With MS1, we obtain for the (110) tetragonal InLa3Mg2 surface (space group P4/mmm, #123) (5.5 Å film) a calculated band gap of 0.0 eV.
Calculations on the (110) surface of VMo8 (space group I4/mmm) (13.2 Å film) with AM05 (remark: doubtful: it includes the strain energy of another functional's geometry) yield a surface energy of 3.2 J/m².
Calculations on a Ge-for-O substitution (site 3 of 3) in hexagonal perovskite Ta4Ba5O15 (1 in 15) with r2SCAN (remark: doubtful: the moment doesn't fit the electron count, so bands are partly filled on this k-mesh) yield a net spin moment of the cell of 1.5 μB and a largest spin moment on one atom of 0.573 μB.
Calculations on Ge4Se5O3 (space group P1) with PBEsol (remark: doubtful) yield a hole mass (harmonic mean over directions) of 0.850 m_e.